Calculated properties

rutile TiO2 with 1 Lu for Ti and 1 interstitial H in 16 formula units, lowest arrangement found, stress-free, space group P1; DFT-PBEsol (remark: not checked against measurements; the rutile cell can't hold a distortion that may lower it); softest optical mode frequency at Γ (49 atoms per cell, LO-TO splitting not included) 49 1/cm; maximum optical phonon frequency at Γ (49-atom cell, LO–TO splitting neglected) 3260 1/cm
perovskite-phase BaZrO3 with Zn occupying 1 of the Zr sites and La occupying 2 of the Ba sites in 8 formula units, most stable arrangement identified, P1 cell fully relaxed at 0 GPa; DFT-PBEsol (remark: not checked against measurements); softest optical mode frequency at Γ (40 atoms per cell, LO-TO splitting not included) 53 1/cm; maximum optical phonon frequency at Γ (40-atom cell, LO–TO splitting neglected) 770 1/cm
rutile TiO2 supercell (16 formula units) with 1 B and 1 Ta substituting for Ti atoms, most stable arrangement identified, P1 cell fully relaxed at 0 GPa; DFT-PBEsol (remark: not checked against measurements; the rutile cell can't hold a distortion that may lower it); softest optical mode frequency at Γ (48 atoms per cell, LO-TO splitting not included) 60 1/cm; maximum optical phonon frequency at Γ (48-atom cell, LO–TO splitting neglected) 1190 1/cm
BaTiO3 perovskite with 2 Er on Ti sites and 1 oxygen vacancy per 8 f.u., most stable arrangement identified, P1 cell fully relaxed at 0 GPa; DFT-PBEsol (remark: not checked against measurements); softest optical mode frequency at Γ (39 atoms per cell, LO-TO splitting not included) 76 1/cm; maximum optical phonon frequency at Γ (39-atom cell, LO–TO splitting neglected) 824 1/cm